{"formula": "Ra₂HgWO₆ (radium mercury tungsten oxide)", "sg": "Fm3̄m", "xc": "DD-r2SCANH with spin-orbit coupling", "excess of the least direct gap over the band gap by DD-r2SCANH [eV]": 0.75}
{"formula": "K₃TiS₄ (potassium titanium sulfide)", "sg": "Pmm2", "xc": "DD-r2SCANH", "excess of the least direct gap over the band gap by DD-r2SCANH [eV]": 0.00}
{"formula": "Cu₂N₂ICl", "sg": "Pmn2₁", "xc": "DD-r2SCANH with spin-orbit coupling", "excess of the least direct gap over the band gap by DD-r2SCANH [eV]": 0.06}
{"formula": "Ba₂IrH₅ (barium iridium hydride)", "sg": "Cc", "xc": "DD-r2SCANH with spin-orbit coupling", "excess of the least direct gap over the band gap by DD-r2SCANH [eV]": 0.05}
{"formula": "Na₃CuC₄ (sodium copper carbide)", "sg": "I4̄m2", "xc": "DD-r2SCANH with spin-orbit coupling", "excess of the least direct gap over the band gap by DD-r2SCANH [eV]": 0.12}
{"formula": "Ba₃SiO₃", "sg": "Cmce", "xc": "DD-r2SCANH with spin-orbit coupling", "excess of the least direct gap over the band gap by DD-r2SCANH [eV]": 0.00}
{"formula": "LuYO₂I₂", "sg": "Pmma", "xc": "DD-r2SCANH with spin-orbit coupling", "excess of the least direct gap over the band gap by DD-r2SCANH [eV]": 0.00}
{"formula": "IrSeBr", "sg": "Pnma", "xc": "DD-r2SCANH with spin-orbit coupling", "excess of the least direct gap over the band gap by DD-r2SCANH [eV]": 0.05}
{"formula": "CaY₂Se₄ (calcium yttrium selenide)", "sg": "P2/m", "xc": "DD-r2SCANH with spin-orbit coupling", "excess of the least direct gap over the band gap by DD-r2SCANH [eV]": 0.00}
{"formula": "TlAlF4", "sg": "C2/c", "xc": "DD-r2SCANH with spin-orbit coupling", "excess of the least direct gap over the band gap by DD-r2SCANH [eV]": 0.26}
{"formula": "LiMgH₃ (lithium magnesium hydride)", "sg": "R3c", "xc": "DD-r2SCANH", "excess of the least direct gap over the band gap by DD-r2SCANH [eV]": 0.32}
{"formula": "beta-trilithium tantalate", "sg": "C2/c", "xc": "DD-r2SCANH with spin-orbit coupling", "excess of the least direct gap over the band gap by DD-r2SCANH [eV]": 0.08}